Computed values

[WC] YRu2Hg3 in P6/mmm, #191, cell parameters taken from YRu2Zn3: DOS near E_F (about ±0.2 eV) = 1.153 states/eV per atom, maximum spin magnetic moment on a single atom = 0.000 μ_B
[HSE06] Ba2Pd2Ag in C2/c, #15: DOS near E_F (about ±0.2 eV) = 0.349 states/eV per atom
[LDA] Ca5PdAg4 in P4/mmm, +1% uniaxial strain along [100], other dimensions held: DOS near E_F (about ±0.2 eV) = 0.588 states/eV per atom, elastic strain energy = 0.633 meV atom⁻¹, uniaxial stress (tension positive) = 0.730 GPa
[PBEsol] Y3CoAl3Si2 in P-62m, #189, shear strain of +3% between the [0001] and [1-100] directions: DOS near E_F (about ±0.2 eV) = 0.275 states/eV per atom, elastic strain energy = 5.508 meV atom⁻¹, shear stress component = 3.214 GPa
[LDA] CoNi3 in P-6m2, #187, +1.5% (0001) biaxial strain, out-of-plane dimension fixed (remark: doubtful: the average over energy may be far from the value at the Fermi level itself, and can even change the other way): DOS near E_F (about ±0.2 eV) = 1.409 states/eV per atom
[OFR2] BaPdF5 in Immm: DOS near E_F (about ±0.2 eV) = 0.087 states/eV per atom
[HSE06] MgPt4Ga3 in R-3m, #166, pressurized to 8 GPa: DOS near E_F (about ±0.2 eV) = 0.200 states/eV per atom
[PBEsol] HfTi3Si4 in Pmmm, -3% uniaxial strain along [100]: DOS near E_F (about ±0.2 eV) = 0.579 states/eV per atom, elastic strain energy = 5.410 meV atom⁻¹, uniaxial stress (tension positive) = -4.001 GPa
[r2SCAN] Zr3CuN in Cmcm, #63: DOS near E_F (about ±0.2 eV) = 0.650 states/eV per atom, G_H = 74.70 GPa, aggregate Young's modulus Y (VRH) = 192.7 GPa, ν_H = 0.290, longitudinal wave velocity of the polycrystalline aggregate = 5.984 km s⁻¹, transverse sound velocity v_t of the polycrystalline aggregate = 3.257 km s⁻¹
[SCAN] Rh3Ni in P63/mmc, at 8 GPa: DOS near E_F (about ±0.2 eV) = 0.965 states/eV per atom, spin polarisation in the vicinity of the Fermi level = -30.77 %, maximum spin magnetic moment on a single atom = 1.007 μ_B
[HISS+SOC] Hf2ZrVMn2Si4 in Cm, #8, uniaxial strain ∥ [010]: +2.4%, transverse dimensions constant: DOS near E_F (about ±0.2 eV) = 0.344 states/eV per atom
[LDA] GeBi2Se2Te2 in R-3m (remark: doubtful: the average over energy may be far from the value at the Fermi level itself, and can even change the other way): DOS near E_F (about ±0.2 eV) = 0.375 states/eV per atom
[r2SCAN] Nb6AlGa in Pm-3, #200: DOS near E_F (about ±0.2 eV) = 1.330 states/eV per atom
[r2SCAN] YRuAu in Imma, on the lattice of YRuIr: DOS near E_F (about ±0.2 eV) = 0.726 states/eV per atom
[r2SCAN] PdSi2 in Pnnm: DOS near E_F (about ±0.2 eV) = 0.284 states/eV per atom, relative energy vs. the C2/m polymorph = -54.20 meV atom⁻¹
[PBEsol] full-Heusler ZrCo2Ga in Fm-3m, #225, +2% isotropic strain within the (001) plane: DOS near E_F (about ±0.2 eV) = 0.526 states/eV per atom, average Fermi velocity = 2.762 10⁵ m/s, spin polarisation in the vicinity of the Fermi level = 54.17 %, maximum spin magnetic moment on a single atom = 0.557 μ_B, magneto-crystalline anisotropy energy per atom (positive values indicate an easy axis) = -0.003 meV atom⁻¹, magneto-crystalline anisotropy energy (MAE) per volume (positive values favour an easy axis) = -0.030 MJ/m³